HSE06 gives K2CdNpO6 [#225] a sizes of the largest moments within atomic spheres (O) of 0.14 μB.